Simulation summary

* thermal PtSi ALD on PtSi(011) (Si termination, b < a < c) with Pt(CH2CHCH2)2 precursor followed by SiH2I2 co-reactant, doses: 10 Pa for 2 s then 100 Pa for 10 s, with 5 s purges: a mean-field microkinetic model on optB88-vdW//rev-vdW-DF2 (worse than guessing on published processes) (remark: this model missed its lab check; growth from the precursor alone may be false; the model has no sink for the precursor's carbon, so any that stays limits growth; some by-products' volatility is assumed; self-limited growth, with solid C favoured) net Pt atom uptake per ALD cycle at 400 °C 0.32 atoms/nm², net Si atom uptake per ALD cycle at 400 °C 0.32 atoms/nm²